Ga(CH5N)H3(cr) (SMILES code CN for CH5N), molecular crystal, SG C2/c, 4 f.u./primitive cell | r2SCAN+rVV10//rev-vdW-DF2 (remark: the same calculation in rev-vdW-DF2 missed its lab check on differences between like compounds; melting and decomposition are ignored) | log₁₀(P_sat/Pa) at 0 °C -0.1 | log₁₀(P_sat/Pa) at 25 °C 1.2 | log₁₀(P_sat/Pa) at 50 °C 2.2 | log₁₀(P_sat/Pa) at 100 °C 3.8 | sublimation temperature T_sub at a vapour pressure of 1 mmHg 321 K